{"compound": "Heusler LiPd₂Ge", "system": "substitutional Al impurity at the Ge site, doped with 12.5% aluminum", "method": "DFT-LDA", "average DOS within approximately ±0.4 eV of the Fermi level [states/eV per atom]": 0.439}
{"compound": "hexagonal S2 Te2 V1 W1", "space_group": "P6̄m2, #187", "system": "substitutional Se impurity at the Te site, 1 of 8 replaced", "method": "PBE+D3(BJ)", "average DOS within approximately ±0.4 eV of the Fermi level [states/eV per atom]": 0.408, "DOS spin polarization near E_F [%]": -22.66, "net μ_spin per cell [μB]": 3.567, "maximum site-projected spin moment [μB]": 0.723}
{"compound": "monoclinic Hf1 S2 Se2 Ti1", "space_group": "Pm, #6", "method": "r2SCAN+rVV10", "remark": "doubtful: the average over energy may be far from the value at the Fermi level itself, and can even change the other way", "average DOS within approximately ±0.4 eV of the Fermi level [states/eV per atom]": 0.100}
{"compound": "monoclinic Hf1 Si8 Ta1 Ti1 V1", "space_group": "Cm, #8", "method": "RPBE", "average DOS within approximately ±0.4 eV of the Fermi level [states/eV per atom]": 0.448}
{"compound": "tetragonal Co1 Fe1 Li2 P2", "space_group": "P4̄m2, #115", "system": "substitutional Cu impurity at the Li site, 1 of 8 replaced", "method": "DFT-LDA", "average DOS within approximately ±0.4 eV of the Fermi level [states/eV per atom]": 0.324}
{"compound": "Sc6GaTe2", "space_group": "P-62m", "method": "DFT (PBE)", "average DOS within approximately ±0.4 eV of the Fermi level [states/eV per atom]": 1.099}
{"compound": "C14 HfAl₂", "space_group": "P6₃/mmc, #194", "method": "DFT (PBE)", "average DOS within approximately ±0.4 eV of the Fermi level [states/eV per atom]": 0.344}
{"compound": "Cu1 Ga1 O2", "system": "2D form", "method": "PBE+D3(BJ)", "average DOS within approximately ±0.4 eV of the Fermi level [states/eV per atom]": 0.299}
{"compound": "rhombohedral Mo1 S6 Ta3", "space_group": "R3, #146", "method": "SCAN", "average DOS within approximately ±0.4 eV of the Fermi level [states/eV per atom]": 0.506}
{"compound": "orthorhombic Mo1 Nb1 Se8 W2", "space_group": "Pmm2, #25", "system": "substitutional P impurity at the Se site (site 1 of 4), 1 of 16 replaced", "method": "PBE+D3(BJ)", "remark": "doubtful", "average DOS within approximately ±0.4 eV of the Fermi level [states/eV per atom]": 0.378}
{"compound": "omega-Zr", "space_group": "P6/mmm, #191", "system": "neutral C in an interstitial position, 36-site supercell", "method": "DFT (PBE)", "average DOS within approximately ±0.4 eV of the Fermi level [states/eV per atom]": 1.029}
{"compound": "LaPd2Sb2", "space_group": "P4/nmm", "method": "optB86b-vdW", "average DOS within approximately ±0.4 eV of the Fermi level [states/eV per atom]": 0.408}
{"compound": "hexagonal Mo1 O2 S2 W1", "space_group": "P6̄m2, #187", "system": "substitutional Sb impurity at the Mo site, ε_biaxial = -1%, strain plane (0001) in the ordered-cell basis, doping level 1/4", "method": "DFT (r2SCAN)", "average DOS within approximately ±0.4 eV of the Fermi level [states/eV per atom]": 0.271}
{"compound": "tetragonal Ge1 Mo1 Si3 W1", "space_group": "P4mm, #99", "system": "neutral W antisite on the Si site (next to 4 Ge, 4 Mo, 1 Si and 1 W), 24-site supercell", "method": "DFT-LDA", "average DOS within approximately ±0.4 eV of the Fermi level [states/eV per atom]": 0.318}
{"compound": "orthorhombic Ce1 Ir2 Si2", "space_group": "Cmme, #67", "method": "DFT-LDA", "average DOS within approximately ±0.4 eV of the Fermi level [states/eV per atom]": 1.152, "DOS spin polarization near E_F [%]": 10.54, "maximum site-projected spin moment [μB]": 0.152}
{"compound": "monoclinic Ge1 Si1 Ti1", "space_group": "P2₁/c, #14", "method": "DFT (PBEsol)", "average DOS within approximately ±0.4 eV of the Fermi level [states/eV per atom]": 0.351}
{"compound": "cubic Li1 Pd2 Sn1", "space_group": "Fm3̄m, #225", "method": "DFT (PBEsol)", "average DOS within approximately ±0.4 eV of the Fermi level [states/eV per atom]": 0.416}
{"compound": "tetragonal Al3 Co3 Ta1 Ti1", "space_group": "P4̄m2, #115", "method": "DFT (PBEsol)", "average DOS within approximately ±0.4 eV of the Fermi level [states/eV per atom]": 1.036, "DOS spin polarization near E_F [%]": -0.64, "maximum site-projected spin moment [μB]": 0.125}
{"compound": "monoclinic C3 Nb4 Ta2", "space_group": "Cm, #8", "method": "DFT (r2SCAN)", "average DOS within approximately ±0.4 eV of the Fermi level [states/eV per atom]": 0.343}
{"compound": "TiTaCN", "space_group": "R3m", "system": "neutral N vacancy, 28-atom cell", "method": "DFT (PBE)", "average DOS within approximately ±0.4 eV of the Fermi level [states/eV per atom]": 0.372}
{"compound": "trigonal C1 Hf1 N2 Zr2", "space_group": "P3m1, #156", "method": "DFT (PBEsol)", "average DOS within approximately ±0.4 eV of the Fermi level [states/eV per atom]": 0.297}
{"compound": "post-perovskite CaIrO₃", "method": "DFT (PBE)", "average DOS within approximately ±0.4 eV of the Fermi level [states/eV per atom]": 0.478, "DOS spin polarization near E_F [%]": -10.17}
{"compound": "rhombohedral Ge5 Si1 Sn2", "space_group": "R3m, #160", "method": "DFT-LDA", "average DOS within approximately ±0.4 eV of the Fermi level [states/eV per atom]": 0.065}
{"compound": "L10 CoPt", "system": "neutral Pt antisite on the Co site, 32-site supercell", "method": "DFT (PBEsol)", "average DOS within approximately ±0.4 eV of the Fermi level [states/eV per atom]": 1.119, "DOS spin polarization near E_F [%]": -55.52, "net μ_spin per cell [μB]": 34.93, "maximum site-projected spin moment [μB]": 1.978}
{"compound": "cubic Ni3 Ru1 Si8", "space_group": "Pm3̄m, #221", "system": "neutral Si vacancy, 24-site supercell", "method": "DFT (PBEsol)", "average DOS within approximately ±0.4 eV of the Fermi level [states/eV per atom]": 0.339}
{"compound": "hexagonal Nb2 S1 Se3", "space_group": "P6̄m2, #187", "system": "neutral S antisite on the Se site (site 1 of 3), 36-site supercell", "method": "PBE+D3(BJ)", "remark": "doubtful", "average DOS within approximately ±0.4 eV of the Fermi level [states/eV per atom]": 0.714}
{"compound": "trigonal Mo1 N1", "space_group": "P3m1, #156", "system": "substitutional C impurity at the N site, 1 of 18 replaced", "method": "DFT (PBE)", "average DOS within approximately ±0.4 eV of the Fermi level [states/eV per atom]": 0.544}
{"compound": "tetragonal In1 N2 Nb1", "space_group": "P4/mmm, #123", "method": "DFT (r2SCAN)", "average DOS within approximately ±0.4 eV of the Fermi level [states/eV per atom]": 0.437}
{"compound": "trigonal Pt1 Se4 Ti1", "space_group": "P3̄m1, #164", "system": "substitutional Sb impurity at the Pt site, 1 of 6 replaced", "method": "PBE+D3(BJ)", "remark": "doubtful: the average over energy may be far from the value at the Fermi level itself, and can even change the other way", "average DOS within approximately ±0.4 eV of the Fermi level [states/eV per atom]": 0.328}
{"compound": "rhombohedral C2 Nb1 V1", "space_group": "R3̄m, #166", "system": "neutral Nb vacancy, 28-site supercell", "method": "DFT (PBE)", "average DOS within approximately ±0.4 eV of the Fermi level [states/eV per atom]": 0.401}
{"compound": "cubic Ag1 Au4 Y1", "space_group": "F4̄3m, #216", "system": "substitutional Pd impurity at the Au site, 1 of 16 replaced", "method": "DFT-LDA", "average DOS within approximately ±0.4 eV of the Fermi level [states/eV per atom]": 0.450}
{"compound": "TaWN2", "space_group": "Pmm2", "system": "F substituting for N (next to 4 Ta and 2 W), 25% F", "method": "DFT (r2SCAN)", "average DOS within approximately ±0.4 eV of the Fermi level [states/eV per atom]": 0.482}